{"compound": "BaSrHfPtO6", "space_group": "Cm", "method": "MS0", "energy of mixing from Sr2HfPtO6 and Ba2HfPtO6 in the C2/m structure [meV/atom]": 9.965}